DFT results

BaCdPCl [R3m, rhombohedral] | PET-MAD-S 1.6+D3(BJ) (machine-learned potential) | average volume per atom: 28.7 A^3/atom
BaLa2ZnS5 [I4/mcm], Ce substituting for La, 1 in 8 | DFT (r2SCAN) | substitutional energy: 0.27 eV
RhPtSi [F$\bar{4}$3m, cubic], Fe$_{Pt}$, substitution level 1/8 | PET-OMat-S (machine-learned potential) | substitutional energy: 1.54 eV
KCrS$_{2}$(10$\bar{1}$0) surface [P$\bar{3}$m1, trigonal], d$_{slab}$ = 12.4 Å | DFT (r2SCAN) | VBM depth below vacuum: 4.15 eV
CoCu$_{2}$Al$_{4}$ [C2/m, monoclinic] | DFT (r2SCAN) | length of lattice vector a: 8.333 Å | b lattice parameter: 2.779 Å | c-axis lattice parameter: 8.001 Å | density: 5.277 g/cm³ | average nearest-neighbor distance: 2.526 Å | conventional unit-cell parameter β: 93.09 °
Ti$_{2}$Ni$_{2}$Zn$_{3}$ [R$\bar{3}$m, rhombohedral] | DFT-PBEsol | density of states within about 0.2 eV of the Fermi energy: 0.423 states/eV per atom | isotropic shear modulus μ (Hill approximation): 41.67 GPa | Hill Young's modulus E$_{H}$: 113.3 GPa | elastic tensor component C$_{11}$: 225.2 GPa | elastic tensor component C$_{12}$: 113.2 GPa | elastic tensor component C$_{13}$: 77.27 GPa
PbCo$_{2}$F$_{6}$ [P$\bar{3}$1m, trigonal], Pb$_{i}^{0}$, 27-atom supercell | DFT-PBEsol | total spin moment per cell: 18 μB | largest on-site spin moment: 2.516 μB
RbAgAu$_{2}$Se$_{2}$ [C2/m, monoclinic] | SG4 | orientationally averaged effective hole mass (harmonic average): 0.413 m₀ | isotropic shear modulus μ (Hill approximation): 7.46 GPa | Hill Young's modulus E$_{H}$: 18.62 GPa | maximum zone-centre vibrational frequency of the computational cell: 254.7 cm-1 | E$_{mix}$ (ref. RbAg$_{3}$Se$_{2}$ and RbAu$_{3}$Se$_{2}$, both P$\bar{3}$m1): -13.77 meV atom⁻¹ | Poisson's ratio (Voigt–Reuss–Hill average): 0.247
ordered In$_{0.5}$Ga$_{0.5}$P$_{0.75}$As$_{0.25}$ [Cm, monoclinic], Si$_{In}$ (next to 1 As and 3 P), x_Si = 12.5% | DFT (r2SCAN) | length of lattice vector a: 14.95 Å | b lattice parameter: 4.018 Å | c-axis lattice parameter: 7.009 Å | mean dopant-site bond length (CN = 4): 2.323 Å | relative change in volume per atom: -1.589 %
La$_{2}$WMoC$_{3}$ [Cm, monoclinic] | DFT-PBEsol | lowest zone-centre optic mode frequency (negative when imaginary): 107.5 cm-1
Fe4Co [Fmmm], (010) surface, 5.9 Å film | hybrid DFT (HSE06) | calculated E$_{gap}$: 0.00 eV
ordered GaSe$_{0.5}$S$_{0.5}$ [R$\bar{3}$m, rhombohedral], Cl$_{S}$, substitution level 1/8 | r²SCAN+D3(BJ) | length of lattice vector a: 3.688 Å | c-axis lattice parameter: 47.40 Å | mean dopant-site bond length (CN = 3): 2.660 Å | relative change in volume per atom: 0.759 %